Task: estimate the r2SCAN+rVV10 result for polar orthorhombic (Pca21) ZrO2 with Zn on 3.12% of the cation sites and compensating vacancies on 1.56% of the O sites ((001) film at +2% biaxial strain, one quasi-random Zr31ZnO63 cell, single domain, axis 1 the long one and 3 along the polarization as counted from fluorite) (remark: not checked against measurements).
Answer: piezoelectric constant d33,f of a clamped film (along its normal) -6.03 pm/V

Task: estimate the LDA result for vacancy-compensated, anion-doped Pca2₁ HfO2 with N on 3.12% of anion sites and 1.56% of O sites empty ((001) film, biaxial misfit strain -2%, Hf32O61N2 computational cell, one domain, axis 1 longest, P defined relative to fluorite and pointing along axis 3) (remark: not checked against measurements).
Answer: piezoelectric constant d33,f of a clamped film (along its normal) -1.46 pm/V